Simulation summary

According to HSE, Se_(Ge,Si) at the CoSi2(001)/Si0.5Ge0.5(001) interface (1.62×10¹⁴ per cm²) (remark: a lone dopant may differ; an idealized interface; the same calculation in r2SCAN failed its lab check) has an electron barrier of 0.64 eV and a hole barrier of 0.29 eV.

At the r2SCAN+rVV10 level, Fm-3m ZrN(100) on F-43m GaP(110) (remark: this method failed a lab check: work of separation) shows a work of separation of 1.37 J/m².